DFT results

- indium zinc oxide (amorphous, 1 In per 5 Zn), Zn atom (bonded to 4 O; 3.75 Å from the defect) at interstitial H (charge -1; as H on metal; nearest metals Zn at 1.6 Å, In at 2.1 Å, Zn at 2.6 Å, Zn at 3.2 Å and Zn at 3.2 Å): HSE06 on r²SCAN geometries (remark: such values missed their lab check; a learned potential made the glass; usually not the lowest form at this charge) nuclear quadrupole coupling constant C_Q of ⁶⁷Zn 25.8 MHz
- amorphous In-Ga-Zn-O (In:Ga:Zn = 3:1:1), O atom (bonded to 1 In and 3 Zn; 3.08 Å from the defect) at interstitial H (charge +1; as a hydroxyl; nearest metals Zn at 2.4 Å, Zn at 2.4 Å, In at 2.6 Å, Zn at 2.8 Å and Zn at 2.9 Å): LAK on r²SCAN geometries (remark: such values missed their lab check; a learned potential made the glass) ¹⁷O QCC (C_Q) 1.92 MHz
- amorphous In-Ga-Zn-O (In:Ga:Zn = 3:2:1), O atom (bonded to 2 In, 1 Ga and 1 Zn; 3.77 Å from the defect) at an O vacancy holding one H (charge +1; as H on metal; the missing O was bonded to 2 In and 2 Ga; nearest metals Ga at 2.1 Å, In at 2.2 Å, In at 2.2 Å, Ga at 2.4 Å and In at 3.5 Å): HSE06 on r²SCAN geometries (remark: such values missed their lab check; a learned potential made the glass) ¹⁷O QCC (C_Q) 2.18 MHz
- α-cristobalite SiO2(101) with 4.9 single silanols per nm², reaction O-TaCl4* + SiH4 → O-TaHCl3* + SiH3Cl (ligand swap with a co-reactant; following O-H* + TaCl5 → O-TaCl4* + HCl; the grafted Ta is bonded to one O and one OH of the surface), 1.63 nm² cell: RPBE//r²SCAN+rVV10 (remark: not checked against measurements) E_ads before reaction (negative = bound) 0.05 eV, ΔE_rxn from the separated reactants to the separated products 0.01 eV, reaction energy at the most stable site found, from separated reactants to separated products 0.17 eV, E(adsorbed products) − E(separated reactants), before desorption 0.17 eV, desorption energy of the gaseous product -0.16 eV
- pristine α-Al2O3(0001), ordered monolayer of the thiol C6HF5S (R-SH → RS* + H*, R = pentafluorophenyl, H* on a surface anion): optB88-vdW on rev-vdW-DF2 geometries (remark: not checked against measurements; a small difference, which magnifies errors) grafting energy per additional molecule between grafting densities of 2.56 and 3.41 nm⁻² (negative = favourable) -1.7 eV
- gaseous SiCl3(NEtMe), name: trichloro(ethylmethylamino)silane: r²SCAN-D4//ωB97X-D3(BJ) (remark: not checked against measurements) vertical ionisation energy (VIE) 8.70 eV, adiabatic IP 8.17 eV, electron affinity E(optimized neutral) − E(optimized anion) 0.39 eV, vertical detachment energy of the anion 2.42 eV
- the gas-phase dissociative ionization e⁻ + ZnMe2(NCMe) → ZnMe(NCMe)⁺ + CH3 + 2 e⁻, NCMe: acetonitrile: PBE0-D3(BJ)//ωB97X-D3(BJ) (remark: not checked against measurements) 0 K thermochemical threshold energy 7.82 eV
- amorphous In-Ga-Zn-O (In:Ga:Zn = 1:1:2), In atom (with a share of the trapped electrons; neighbours O at 2.14, 2.20, 2.31 and 2.34 Å; nearest metal Zn at 2.75 Å; 1.69 Å from the defect) at an O vacancy holding one H (charge -1; as H on metal; the missing O was bonded to 2 In and 2 Zn; nearest metals In at 1.7 Å, Zn at 1.9 Å, Zn at 2.0 Å, Zn at 2.6 Å and Zn at 3.3 Å): DFT-r2SCAN (remark: not checked against measurements; a learned potential made the glass; it may ionize in a larger cell; metals trap two of the electrons, and in HSE06 such forms are almost never as stable as charge +1; includes a lasting rearrangement of the glass; without the cell's charged background, about 0.2 eV higher per unit of positive charge; with the core hole its sign may differ) In 1s binding energy shift in the initial-state approximation, relative to the In mean in the pristine film 0.38 eV, change in the atom's initial-state In 1s binding energy on introducing the defect 0.05 eV
- (2×1)-reconstructed Si(001) with all other surface sites left bare, band of the Si-Si stretch of SiH2 bonded to two Si (mixed with the motion of the slab's own bonds; the lower in wavenumber of 2 such; one mode per cell) at the reacting site before the step SiH2* → Si* + H2(g) (bridging the two atoms of one dimer (Si and Si)), 2.4 nm² per periodic cell: rev-vdW-DF2 (remark: not checked against measurements; less sure, as it couples to atoms that were held) IR intensity per cell from the dynamic dipole normal to the surface 0.0 km/mol
- (100) surface of fcc copper roughened by randomly placing 0.25 ML of copper atoms on lattice sites, sample-averaged (N = 2), 102 Å² surface area per cell: PBEsol + Boltzmann transport (remark: the same calculation in r2SCAN missed its lab check) non-specularity 1 − p of electron scattering (0 if specular) 0.387, resistivity increase due to surface scattering times film thickness, per surface, for thick films 4.44 μΩ cm nm
- the reaction HCO* → CH* + O* on Mo/Si-terminated tetragonal MoSi2(110): harmonic transition-state theory on rev-vdW-DF2 (remark: this method missed its lab check on barriers) base-10 logarithm of the forward reaction rate constant in s⁻¹ at 200 °C 8.9, base-10 logarithm of the forward reaction rate constant in s⁻¹ at 300 °C 9.6, base-10 logarithm of the forward reaction rate constant in s⁻¹ at 400 °C 10.2, log10 of the backward rate constant in site⁻¹ s⁻¹ at 300 °C and unit coverages -3.1
- amorphous HfO2 with 6.7 OH per nm², reaction O-H* + ZrCl4 → O-ZrCl3* + HCl, 1.19 nm² cell, gas at 10 Pa: transition-state theory on optB88-vdW//r²SCAN+rVV10 (remark: r2SCAN+rVV10 missed its lab check on sticking probabilities; includes a surface proton's move; one patch of a glass that a learned potential made; with estimated vibrations) Arrhenius activation energy E_a with the adsorbed state as initial state, T = 250 °C 0.85 eV, log10[k(250 °C)/s⁻¹] for the adsorbed precursor state reacting 4.7, base-10 logarithm of the reverse rate coefficient in s⁻¹ at 250 °C 10.7
- SiC (polytype 3C, space group F-43m, dopant Sb, Si-site dopant occupancy 3.12%, concentration 1.5×10²¹ cm⁻³), regularly spaced neutral dopants, constrained to the pristine r2SCAN cell, no SO coupling: LAK on r²SCAN geometries (remark: not checked against measurements) dopant-induced VB edge shift (host-core reference) -0.061 eV, band-unfolding weight of the VBM state 99 %, Sb share of the VB edge 1.6 %, doping-induced conduction band edge shift (aligned at the host cores) -0.127 eV, conduction-band-edge spectral weight after doping 99 %, Sb character of the CBM 8.3 %
- low-density a-InGaZnO4 (ρ = 5.24 g/cm³), O atom (bonded to 3 In; 2.73 Å from the defect) at interstitial H (charge -1; as H on metal; nearest metals Ga at 1.6 Å, Zn at 2.4 Å, Zn at 2.4 Å, Zn at 2.8 Å and In at 3.0 Å): DFT-r2SCAN (remark: such values missed their lab check; a learned potential made the glass; usually not the lowest form at this charge) ¹⁷O QCC (C_Q) 2.62 MHz, quadrupolar asymmetry 0.78
- bare anatase TiO2(101), ordered monolayer of the phosphonic acid C8H19O3P (R-PO(OH)2 → RPO3H* + H*, R = octyl, H* on a surface anion): rev-vdW-DF2 (remark: this kind of calculation missed its lab check; at one density or more, protons moved, so the layer isn't quite the equation's product) SAM packing density with the lowest energy per adsorbate (2.58 vs 3.45 vs 5.17) 2.58 molecules/nm²
- gas-phase negative ion formation via e⁻ + SnCl2(OH)2 → SnCl(OH)2 + Cl⁻: PBE0-D3(BJ)//ωB97X-D3(BJ) (remark: not checked against measurements) 0 K thermochemical threshold energy 0.07 eV
- indium phosphide (InP), Ga_In: r²SCAN+rVV10 with HSE06 band edges only thermodynamically stable charge state 0.00 e
- P substituting for Al at the metastable form of the coincidence interface of IrAl(110) with O-terminated α-quartz SiO2(0001), interfacial solute density of one atom per 1.27 nm², 10:6 surface cells in coincidence at 0°, SiO2 side strained by 1.4% and -0.6%: DFT-PBEsol (remark: not checked against measurements; an idealized interface, with no sites tried inside the SiO2; the partner has distorted; the clean interface may be only metastable) minimum segregation energy over all sites, relative to a substitutional site in bulk IrAl (negative if bound) -2.54 eV
- the gas-phase dissociation CF3CH2CH3⁺ → CF3 + C2H5⁺, parent molecule: 1,1,1-trifluoropropane: ωB97M-V//ωB97X-D3(BJ) (remark: not checked against measurements) dissociation energy (T = 0 K) 0.85 eV
- HZO (HfZrO4) (Pc), Mn_Hf, spin magnetic moments of 4 and 5 μB in charge states -1 and -2, respectively: DFT-r2SCAN (remark: the host also self-traps holes; such energies were too low in their lab check) E_em^vert (h⁺ capture, initial q = -2) 1.14 eV, vertical valence-band-to-defect transition energy, initial charge -1 3.66 eV
- amorphous Ga2O3, Ga atom (bonded to 5 O; to 4 O without the defect; 3.87 Å from the defect) at an O vacancy holding one H (charge -1; as H on metal; the missing O was bonded to 3 Ga; nearest metals Ga at 1.6 Å, Ga at 1.9 Å, Ga at 2.4 Å, Ga at 3.2 Å and Ga at 3.5 Å): LAK on r²SCAN geometries (remark: such values missed their lab check; a learned potential made the glass; metals trap two of the electrons, and in HSE06 such forms are almost never as stable as charge +1) ⁷¹Ga quadrupole coupling C_Q (eQV_zz/h) 11.5 MHz
- splitting of SiH3SiH* into SiH3* + SiH* on the mixed nickel/silicon-terminated NiSi(111) surface: optB88-vdW//rev-vdW-DF2 (remark: the same calculation in rev-vdW-DF2 missed its lab check; the surface itself rearranges) E_TS − E_IS, with the adsorbed reactant as initial state 0.38 eV
- gas-phase dissociation Zn(OH)(hfac)⁺ → Zn(hfac)⁺ + OH, hfac: hexafluoroacetylacetonato: ωB97M-V//ωB97X-D3(BJ) (remark: not checked against measurements) dissociation energy (T = 0 K) 2.08 eV
- Ir (Fm-3m), free-standing 0.82 nm diameter [110] nanowire, 10 atoms per repeat, 300 K, current along the wire, by projection on atomic spheres: DFT-r2SCAN (remark: magnetic here, unlike the bulk, perhaps spuriously; functionals differ widely on its moments) fraction of the ballistic conductance carried by undercoordinated atoms 81.0 %